Calculated properties

crystal & space group & case & functional & result \\
\hline
TiTaSi$_{2}$ & Pmm2 & - & PBEsol & mean density of states in a window of roughly ±0.2 eV centred on E$_{F}$ 0.569 states/eV per atom \\
RuCoRh & I4mm & - & PBEsol & mean density of states in a window of roughly ±0.2 eV centred on E$_{F}$ 1.313 states/eV per atom; average Fermi velocity 3.691 10⁵ m/s; spin polarization near E$_{F}$ 1.07 %; largest local spin magnetic moment μ$_{spin}$ 0.681 μB; Drude plasma energy ħω_p averaged over directions 6.979 eV; ħω_p,ab 7.497 eV \\
orthorhombic PdGe & - & +2% biaxial strain in the (010) plane, other dimensions held & optB88-vdW & mean density of states in a window of roughly ±0.2 eV centred on E$_{F}$ 0.312 states/eV per atom \\
TaAs$_{2}$ & P6$_{2}$22 & - & PBE & mean density of states in a window of roughly ±0.2 eV centred on E$_{F}$ 0.546 states/eV per atom \\
Fe$_{2}$CoNi & Pmmm & +1% biaxial strain in the (100) plane & PBEsol & mean density of states in a window of roughly ±0.2 eV centred on E$_{F}$ 1.045 states/eV per atom; average Fermi velocity 2.917 10⁵ m/s; spin polarization near E$_{F}$ -47.33 %; largest local spin magnetic moment μ$_{spin}$ 2.511 μB; strain energy per atom 2.424 meV/atom; average in-plane stress (tensile positive) 3.773 GPa \\
Ti$_{3}$NbN$_{4}$ & P4/mmm & +2.4% uniaxial strain along [110] & r2SCAN & mean density of states in a window of roughly ±0.2 eV centred on E$_{F}$ 0.433 states/eV per atom; uniaxial stress σ (positive in tension) 12.19 GPa \\
SiC & Cm & - & PBE & mean density of states in a window of roughly ±0.2 eV centred on E$_{F}$ 0.168 states/eV per atom \\
ZnAl & R$\bar{3}$m & +2% biaxial strain in the (0001) plane & PBE & mean density of states in a window of roughly ±0.2 eV centred on E$_{F}$ 0.317 states/eV per atom; average Fermi velocity 14.15 10⁵ m/s; average in-plane stress (tensile positive) 1.846 GPa \\